Simulation summary

rutile GeO2 (+2% uniaxial strain along [001], other dimensions held) was studied in PET-OMat-S+D3(BJ) (machine-learned potential), where its lowest ω_opt(Γ) (< 0 if imaginary) equals 141.0 cm⁻¹.
Within PET-OMat-S (machine-learned potential), Pb3Ge5 [Pm] is found to have a lowest ω_opt(Γ) (< 0 if imaginary) of 19.25 cm⁻¹.